Computed values

## ordered Sn<sub>0.5</sub>Si<sub>0.5</sub>O<sub>2</sub> (P2<sub>1</sub>2<sub>1</sub>2)
DFT (PBEsol) results
electron effective mass m*: 0.27 m_e